First-principles data

[r2SCAN] hexagonal Tm2Ir9B6 (P6/mmm, No. 191): ΔEf = -0.66 eV/atom